Computed values

r2SCAN+rVV10 gives the reaction MoO2Br* + H2 → MoHO2* + HBr on amorphous MoO3 (OH coverage 4.1 nm⁻²) as native molybdenum oxide, functionalized via O-H* + MoO2Br2 → O-MoO2Br* + HBr (1.46 nm² cell) (remark: one patch of a glass that a learned potential made; the precursor's own reaction is doubtful) a d_TS(H–Br) of the bond formed in the reaction of 1.58 Å, a d_TS(Mo–H) of the bond formed in the reaction of 1.79 Å, a H-H distance at the transition state, for a bond that the reaction breaks of 1.15 Å, a Mo–Br separation at the saddle point for the bond that breaks of 2.92 Å, a lower bound on the magnitude of the imaginary vibrational frequency at the transition state of 97 1/cm and a ZPE correction to the transition-state energy, relative to the separated reactants of 0.08 eV.